DFT results

We ran DFT-PBEsol on Tl2CrF6 (P-3m1) and found that its E_form is -2.2 eV per atom.
When Ag₂SnZn₂ (P4/mbm) is calculated with DFT-PBEsol, the E_form is 0.0 eV per atom.
We ran AM05 on PtSeTe (P2₁/m) (remark: doubtful: it includes the strain energy of another functional's geometry) and found that its E_form is -0.3 eV per atom.
We ran DFT-PBEsol on Hf₆In₂N (P3̄m1) and found that its E_form is -0.6 eV per atom.
We ran vdW-DF-C09 on AlIn2Se3 (P1) (remark: doubtful: it includes the strain energy of another functional's geometry) and found that its E_form is -0.6 eV per atom.
We ran vdW-DF3-opt1 on Mg₂Pd₃Sb (P3̄m1) (remark: doubtful: it includes the strain energy of another functional's geometry) and found that its E_form is -0.6 eV per atom.
When Fe6Pt3PdNi2 (P4/mmm) is calculated with PET-OMat-S (machine-learned potential), the E_form is -0.1 eV per atom.
We ran SOGGA on AlGa₅P₄Sb₂ (Cm) and found that its E_form is -0.2 eV per atom.
When Bi5SbS4Te5 (P3m1) is calculated with MS1 (remark: doubtful: it includes the strain energy of another functional's geometry), the E_form is -0.2 eV per atom.
We ran WC on La₂MgO₆Si (I4/m) and found that its E_form is -3.3 eV per atom.
We ran hybrid DFT (HSE06) on La₂Mg₄PdPt (Amm2) (remark: doubtful: it includes the strain energy of another functional's geometry) and found that its E_form is -0.7 eV per atom.
We ran MACE-MPA-0 (machine-learned potential) on SrMo6S8 (R-3) and found that its E_form is -0.9 eV per atom.